First-principles data

Compound & Space group & Method & ScInSe₂–ScTlSe₂ mixing energy (R3̄m endmembers as reference) [meV per atom] \\
\hline
Sc₂TlInSe₄ & P2/m & DFT (r2SCAN) & 0.633 \\